Calculations on the recoil ejection of MoCl5 from the surface of Cl-modified monolayer MoS₂ (8.6 Cl/nm²) (outward momentum normal to the surface imparted to the entire MoCl₅ moiety, attached via 1 Mo–S bond with its Mo lying 1.66 Å beneath the topmost atom, 1.40 nm² simulation cell, 0 K) with r2SCAN meta-GGA yield a pre-kick Mo-S surface-attachment bond length of 2.49 angstrom, a mean d_Mo-Cl within the group before the kick of 2.33 angstrom, a net charge of the group from Bader analysis before the impulse of -0.20 e, an initial Bader charge of the Mo recoil atom of 1.83 e and a mean Bader charge on the bonded S neighbors before the kick of -0.21 e.